Calculated properties

Formula	Method	Remark	Defect segregation energy with respect to bulk WSi2 (negative = bound) [eV]
diffusion of the pair of substitutional Ag and a vacancy on Si sites along the (211) twin boundary in C11b WSi2	RPBE	not checked against measurements; may be too low, as the bulk's cell is small	-2.44